## a shorted capacitor of wurtzite Al0.67Sc0.33N (0001) between Mo(110) electrodes, 8 cation planes thick, ordered alloy with zigzag chains of the rarer cation, bcc Mo strained to fit the film, single domain, with Ti in place of the metal of the electrode's first plane at its top interface, polarized away from the top interface
LDA on r²SCAN+rVV10 geometries results
remark: not checked against measurements
ΔSBH_n (top interface, relative to unmodified): -0.45 eV